Simulation summary

compound, space group, case, theory, remark, result, expt.
orthorhombic CdClPSr, Pmm2, -, DFT (PBE), -, density 4.059 g/cm³; mean distance to the nearest neighbour 2.698 Å; lattice constant a 4.781 Å; lattice constant b 5.168 Å; lattice constant c 4.412 Å; mean distance from the Sr site to its 2 nearest neighbours 2.756 Å, -
trigonal gallium aluminum phosphide Ga5AlP6, P31m, -, DFT (PBEsol), -, density 3.858 g/cm³; mean distance to the nearest neighbour 2.353 Å; lattice constant a 6.644 Å; lattice constant c 6.321 Å; mean distance from the P site to its 4 nearest neighbours 2.356 Å, -
FeCoSb4, P2/m, -, DFT (PBEsol), -, density 8.542 g/cm³; mean distance to the nearest neighbour 2.526 Å; lattice constant a 5.681 Å; lattice constant b 3.221 Å; lattice constant c 6.394 Å; β of the conventional cell 90.15 °, -
orthorhombic tantalum nickel silicide TaNiSi2, Pmm2, -, DFT (PBEsol), -, density 9.002 g/cm³; mean distance to the nearest neighbour 2.408 Å; lattice constant a 3.496 Å; lattice constant b 13.32 Å; lattice constant c 4.686 Å; mean distance from the Ta site to its first shell of neighbours 2.797 Å, -
hexagonal tin germanide SnGe, P6_3/mmc, P = 6 GPa, DFT (PBE), -, density 7.045 g/cm³; mean distance to the nearest neighbour 2.839 Å; shortest distance from Sn to another atom 2.839 Å, -
GaGe, P63/mmc, -, DFT (PBE), -, density 5.813 g/cm³; mean distance to the nearest neighbour 2.742 Å; lattice constant a 4.049 Å; lattice constant c 5.728 Å; mean distance from the Ga site to its 6 nearest neighbours 2.742 Å, -
monoclinic hafnium vanadium oxide Hf3VO8, C2/m, -, DFT (PBEsol), -, density 8.467 g/cm³; mean distance to the nearest neighbour 1.989 Å; lattice constant a 9.431 Å; lattice constant b 6.262 Å; lattice constant c 4.745 Å; β of the conventional cell 90.23 °, -
monoclinic iron nickel platinum boride Fe2NiPtB4, Pm, -, DFT (PBEsol), -, density 10.10 g/cm³; mean distance to the nearest neighbour 1.971 Å; lattice constant a 3.972 Å; lattice constant b 3.111 Å; lattice constant c 5.439 Å; β of the conventional cell 91.01 °, -
Sn2CSi5, Cmm2, -, DFT (PBE), -, density 3.897 g/cm³; mean distance to the nearest neighbour 2.224 Å; lattice constant a 7.650 Å; lattice constant b 7.817 Å; lattice constant c 5.556 Å; mean distance from the C site to its 4 nearest neighbours 2.160 Å, -
cubic Li3Au intermetallic, Fm-3m, -, DFT (PBEsol), -, density 5.911 g/cm³; mean distance to the nearest neighbour 2.708 Å; lattice constant a 6.255 Å; mean distance from the Au site to its 8 nearest neighbours 2.708 Å, a = 6.302 Å (Fe3Al type (D0_3))
hexagonal NaFeSn intermetallic, P6_3/mmc, -, DFT (PBE), not the ground state, density 5.597 g/cm³; mean distance to the nearest neighbour 2.826 Å; lattice constant a 4.840 Å; lattice constant c 5.778 Å; mean distance from the Fe site to its 3 nearest neighbours 2.794 Å, -
antifluorite K2Se, Fm-3m, -1.5% biaxial strain in the (001) plane, DFT (PBEsol), -, density 2.407 g/cm³; mean distance to the nearest neighbour 3.278 Å; shortest distance from Se to its first shell of neighbours 3.278 Å; longest distance from Se to its first shell of neighbours 3.278 Å; strain normal to the (001) plane 1.081 %, "unstrained K2Se (cubic, Fm-3m): density 2.29 g/cm³ (298 K)"
HgTe, P63/mmc, -, DFT (PBEsol), -, density 8.141 g/cm³; mean distance to the nearest neighbour 2.809 Å; lattice constant a 4.865 Å; lattice constant c 6.532 Å; shortest distance from Hg to another atom 2.809 Å, "HgTe (coloradoite, F-43m): density 8.04 g/cm³ (average value)"
cubic HfFe2 intermetallic, Fd-3m, -, DFT (PBEsol), -, density 11.82 g/cm³; mean distance to the nearest neighbour 2.574 Å; lattice constant a 6.884 Å; mean distance from the Fe site to its 6 nearest neighbours 2.434 Å, "a = 7.028 Å (C15, 298 K)"
Au3Pd2Cu2Al2, P3m1, -, DFT (PBEsol), -, density 12.25 g/cm³; mean distance to the nearest neighbour 2.577 Å; lattice constant a 4.328 Å; lattice constant c 8.225 Å; mean distance from the Pd site to its 14 nearest neighbours 2.824 Å, -
Li12Mn4SO11, Amm2, -, DFT (PBEsol), not the ground state, density 2.892 g/cm³; mean distance to the nearest neighbour 1.892 Å; lattice constant a 3.572 Å; lattice constant b 12.76 Å; lattice constant c 12.88 Å; mean distance from the Mn site to its 4 nearest neighbours 1.928 Å, -
tetragonal dipotassium tetrabromopalladate, I4/mmm, -, DFT (PBEsol), -, density 3.913 g/cm³; mean distance to the nearest neighbour 2.763 Å; lattice constant a 5.181 Å; lattice constant c 15.94 Å; mean distance from the Br site to its first shell of neighbours 2.574 Å, K2PdBr4 (P4/mmm): density 3.559 g/cm³
RbNaPb2Cl6, P4/mmm, -, DFT (LDA), -, density 3.684 g/cm³; mean distance to the nearest neighbour 2.970 Å; lattice constant a 5.488 Å; lattice constant c 11.01 Å; mean distance from the Na site to its 12 nearest neighbours 3.865 Å, -
monoclinic Ge2K2Se5, C2/c, -, DFT (LDA), -, density 4.270 g/cm³; mean distance to the nearest neighbour 2.530 Å; lattice constant a 10.87 Å; lattice constant b 8.524 Å; lattice constant c 10.87 Å; β of the conventional cell 107.2 °, "Ge2K2Se5 (monoclinic, second modification): density 3.669 g/cm³ (100 K, X-ray density)"
tetragonal CSi3, P-4m2, -, DFT (PBE), -, density 2.674 g/cm³; mean distance to the nearest neighbour 2.072 Å; lattice constant a 3.447 Å; lattice constant c 5.032 Å; mean distance from the C site to its 4 nearest neighbours 2.002 Å, -
hexagonal CoPtAl6 intermetallic, P-6m2, -, DFT (PBE), -, density 5.705 g/cm³; mean distance to the nearest neighbour 2.466 Å; lattice constant a 4.264 Å; lattice constant c 7.688 Å; mean distance from the Pt site to its 11 nearest neighbours 2.690 Å, -
orthorhombic AlB2N3, Imm2, -, DFT (PBEsol), -, density 3.461 g/cm³; mean distance to the nearest neighbour 1.614 Å; lattice constant a 2.716 Å; lattice constant b 8.175 Å; lattice constant c 3.916 Å; mean distance from the N site to its first shell of neighbours 1.602 Å, -
tetragonal Al2NbO12Pb4Ta, I4/mmm, -, DFT (PBE), -, density 8.922 g/cm³; mean distance to the nearest neighbour 2.107 Å; lattice constant a 5.636 Å; mean distance from the Pb site to its 12 nearest neighbours 2.818 Å, -
cubic strontium zirconium titanium oxide Sr2ZrTiO6, Fm-3m, -, DFT (PBEsol), -, density 5.276 g/cm³; mean distance to the nearest neighbour 2.137 Å; lattice constant a 8.024 Å; mean distance from the Sr site to its 8 nearest neighbours 2.838 Å, -